Calculated properties

RPBE gives H2 adsorbed on bare TiN(111), ending in Ti (coverage 1.08 per nm², intact) (remark: the slab's magnetism is unchecked; at best metastable, as a reacted form is lower in r2SCAN+rVV10) a closest bonding distance of adsorbate H to surface Ti of 1.92 Å.